First-principles data

RPBE on r2SCAN geometries run on initially bare Si(100), with buckled dimers (p(2×2)), then modified (added F: 13.5 per nm²), recoil ejection of F from the surface, kick along the outward normal to the F atom, which has 1 F-Si bond to the surface and is outermost, 1.18 nm² cell at 0 K (remark: the same calculation in r2SCAN missed its lab check on differences between elements' cohesive energies) finished: energy to remove a neutral F atom to infinity without relaxation = 5.50 eV
r2SCAN+rVV10 on r2SCAN geometries run on Si0.5Ge0.5(100)(2×1) with one H at each end of every dimer, after taking up 4.9 × 10¹⁴ HCl/cm², recoil ejection of Cl from the surface, outermost Cl atom with 1 Cl-Si bond to the surface, recoil along the outward surface normal, 1.22 nm² cell, 0 K (remark: not checked against measurements) finished: energy to remove a neutral Cl atom to infinity without relaxation = 4.53 eV
RPBE on r2SCAN geometries run on amorphous SiO2 with 4.1 Si-CH3 per nm², recoil ejection of H from the surface, outermost H atom with 1 H-C bond to the surface, recoil along the outward surface normal, 1.45 nm² cell, 0 K (remark: not checked against measurements; a learned potential made the glass) finished: energy to remove a neutral H atom to infinity without relaxation = 4.76 eV
RPBE on r2SCAN geometries run on (110)-oriented tungsten with 4.7 × 10¹⁴ hydrogen atoms/cm² added to its bare surface, recoil ejection of H from the surface, T = 0 K, cell area A = 0.85 nm², outward recoil ⊥ surface, outermost H bound to 3 substrate W atoms (remark: the same calculation in r2SCAN missed its lab check on differences between elements' cohesive energies) finished: energy to remove a neutral H atom to infinity without relaxation = 2.89 eV